Calculated properties

Compound  Space group  System  Functional  Remark  EA [eV]
Ge5Si  Imm2  (010) surface, 18.2 Å film, hydrogen-capped  r²SCAN  -  3.54
Li2BiNbO6  R-3  (11-20)-oriented surface, 7.7 Å film  vdW-DF-cx  -  5.97
GeSiO4  C2/m  (100) surface, 8.7 Å film  PBEsol  -  6.13
WMo2S6  Cm  freestanding sheet, 2 layers  PBE+D3(BJ)  doubtful  4.08